Compound, Symmetry, Case, Method, Result, measured
hexagonal AlGaLa, P63/mmc, (10-12) surface, r²SCAN, specific surface energy 1.03 J/m2, -
Sn2NbTe6, P63/mmc, -, r2SCAN+rVV10, formation energy from the elements -0.23 eV per atom, -
cubic Co8Mn3Si4V, Pm-3m, -, r²SCAN, formation energy from the elements -0.50 eV per atom, -
trigonal Mo7Se20, P3, -, r2SCAN+rVV10, V/N 25.4 Å3/atom, -
orthorhombic AuTe3Y4, Cmmm, (201) surface, r2SCAN+rVV10, specific surface energy 0.72 J/m2, -
cubic Pt3U, Pm-3m, -, r²SCAN, formation energy from the elements -0.87 eV per atom, -
tetragonal niobium digermanide (NbGe2), I4/mmm, spin-unpolarized, r²SCAN, D_calc 8.11 g/cm³; cohesion energy 4.97 eV per atom; density of states at the Fermi energy 0.288 per eV per atom, "NbGe2 (CrSi2 type, P6222): density 8.295 g/cm³ (X-ray density)"
rhombohedral Mo6S6Se2Ti, R-3, -, r²SCAN, shear modulus 32 GPa; Young modulus 85 GPa, -